Computed values

- 2H beta-CuCNS, I-for-S substitution (IS), 1 in 8: OFR2 total spin moment ms of the cell 1 μB, maximum atom-resolved spin moment 0.355 μB
- sodium manganese trichloride (R3̄), neutral native Cl interstitial (Clᵢ), 30-atom cell: r2SCAN+rVV10 total spin moment ms of the cell 29 μB, maximum atom-resolved spin moment 4.551 μB
- thortveitite-type indium disilicate, Se-for-In substitution (SeIn), 1 in 6: r²SCAN total spin moment ms of the cell 1 μB, maximum atom-resolved spin moment 0.354 μB
- orthorhombic magnesium silicon nitride, B-for-Si substitution (BSi), 1 in 8: GGA-PBEsol total spin moment ms of the cell 0.997 μB, maximum atom-resolved spin moment 0.147 μB
- Ni₂Mn₃O₈ (C2/m), Sb-for-Ni substitution (SbNi), 1 in 8: r²SCAN total spin moment ms of the cell 23 μB, maximum atom-resolved spin moment 2.900 μB
- SrRu₂O₆ (P3̄1m), Cl-for-O substitution (ClO), 1 in 18: PBE0 total spin moment ms of the cell 5 μB, maximum atom-resolved spin moment 1.743 μB
- ordered GaP₀.₅As₀.₅ (Pmc2₁), neutral As vacancy (VAs) (site 1 of 2), 32-atom cell: r²SCAN (remark: doubtful) total spin moment ms of the cell 0.333 μB, maximum atom-resolved spin moment 0.043 μB
- CaH₄SeO₆ (C2/c), neutral H vacancy (VH) (site 1 of 2), 24-atom cell: GGA-PBEsol total spin moment ms of the cell 1 μB
- MgLaCuP₂ (P3m1), Sb-for-Mg substitution (SbMg), 1 in 6: PBEsol+D3 (remark: doubtful) total spin moment ms of the cell 0.001 μB, maximum atom-resolved spin moment 0.000 μB
- Cd₃Zn₅S₅Se₃ (Pm), P-for-Se substitution (PSe) (next to 3 Cd and 1 Zn), 1 in 6: r²SCAN (remark: doubtful: the moment doesn't fit the electron count, so bands are partly filled on this k-mesh) total spin moment ms of the cell 0.777 μB, maximum atom-resolved spin moment 0.243 μB
- WMn₄Al (F4̄3m), Fe-for-Mn substitution (FeMn), 1 in 16: GGA-PBEsol (remark: doubtful) total spin moment ms of the cell 6.463 μB
- Y3ScO6 (R-3), Mn substituting for Y, 8.33% Mn: GGA-PBEsol total spin moment ms of the cell 4 μB, maximum atom-resolved spin moment 3.329 μB
- tetragonal scheelite BVO, Ir-for-vanadium substitution (Ir_V), 1 in 4: AM05+U (remark: doubtful) total spin moment ms of the cell 0.365 μB, maximum atom-resolved spin moment 0.179 μB
- Ba₄SrAu (P2₁/m), Ga-for-Au substitution (GaAu), 1 in 4: r²SCAN (remark: doubtful) total spin moment ms of the cell 1.993 μB
- Ag₄TeO₄S (P2₁3), Fe-for-Ag substitution (FeAg) (6-fold site), 1 in 16: PBEsol+U (remark: doubtful: the moment doesn't fit the electron count, so bands are partly filled on this k-mesh) total spin moment ms of the cell 3.25 μB, maximum atom-resolved spin moment 3.402 μB
- 3R-MoS2 (R3m), Rh substituting for Mo, 5% Rh: r2SCAN+D3(BJ) total spin moment ms of the cell 3 μB, maximum atom-resolved spin moment 0.598 μB